First-principles data

| formula | system | method | remark | result |
|---|---|---|---|---|
| Al(CH3)3 on Al/Rh-terminated RhAl(110) with 15.8 preadsorbed Rh atoms per nm² | simulation cell of 1.01 nm² in the surface plane | rev-vdW-DF2 | this method missed its lab check on clean surfaces; a bond is so stretched that an adsorbate may be little more than its pieces; an adsorbed state may be short-lived; it may split as it lands | adsorption energy (negative if bound) -2.52 eV; change in adsorption energy from the clean surface (positive if weaker) -1.05 eV |
| RuF5 adsorbed on Ru/Si-terminated CsCl-type RuSi(110) precovered with 4.1 I per nm² | 0.97 nm² cell | optB88-vdW//rev-vdW-DF2 | the same calculation in rev-vdW-DF2 missed its lab check on clean surfaces; the surface itself rearranges; an adsorbed state may be short-lived; it may split as it lands | adsorption energy (negative if bound) -3.30 eV; change in adsorption energy from the clean surface (positive if weaker) 1.38 eV |
| CH3 adsorbed on Ru(10-15) already carrying 5.9 C2H5 adsorbates per square nanometre | simulation cell of 1.35 nm² in the surface plane | rev-vdW-DF2 | this method missed its lab check on clean surfaces; the layer rearranges into a higher form than its reference, and a lower one may exist; the layer has a lower arrangement that the search missed; the search may have missed a lower arrangement of the layer | adsorption energy (negative if bound) -1.75 eV; change in adsorption energy from the clean surface (positive if weaker) 0.88 eV |
| Sn(NMe2)4 adsorbed on bare bixbyite In2O3(111) | coverage 0.56 per nm², intact | RPBE-D3//r2SCAN+rVV10 | not checked against measurements; a bond of the surface opens | adsorption energy (negative if bound) -2.28 eV |